First-principles data

Formula	System	Method	Remark	Result
N at the O site near the SiO$_{2}$-on-Al$_{0.25}$Ga$_{0.75}$N polar-face interfaces	Al$_{0.25}$Ga$_{0.75}$N(000$\bar{1}$)/a-SiO$_{2}$, N face, interface 2, 1.2 Å into a-SiO$_{2}$, site coordinated by 2 Si	HISS	one site in one model; a metastable level in HSE06; the same calculation in HSE06 missed its lab check	transition level above valence band of Al0.25Ga0.75N (0/-1) 2.24 eV
N substituting for O near the interface of Al$_{2}$O$_{3}$ on Al$_{0.25}$Ga$_{0.75}$N(0001)	Al$_{0.25}$Ga$_{0.75}$N(000$\bar{1}$)/a-Al$_{2}$O$_{3}$, N face, interface 2, 2.9 Å into a-Al$_{2}$O$_{3}$, site coordinated by 3 Al	TASK	one site in one model; the same calculation in HSE06 missed its lab check	transition level above valence band of Al0.25Ga0.75N (0/-1) 1.33 eV
Al vacancy near the Si$_{3}$N$_{4}$/Al$_{0.25}$Ga$_{0.75}$N interface, polar faces of Al$_{0.25}$Ga$_{0.75}$N	3.9 Å deep in Al$_{0.25}$Ga$_{0.75}$N from interface 2, the N-polar (000$\bar{1}$) face of Al$_{0.25}$Ga$_{0.75}$N in contact with Si$_{3}$N$_{4}$, 4-fold N coordinated	HISS	one site in one model; a metastable level in HSE06; the defect moves or rebonds away from this site; the same calculation in HSE06 missed its lab check	transition level above valence band of Al0.25Ga0.75N (+3/+2) 1.44 eV; transition level above valence band of Al0.25Ga0.75N (+2/+1) 0.88 eV